Calculated properties

With DFT (PBEsol), we obtain for SnLuO in P4/nmm a theoretical band gap of 0.00 eV.
With evGW@r2SCAN, we obtain for SnZrHf2S8 in P1 (under 1.5 GPa) a theoretical smallest direct gap of 1.833 eV.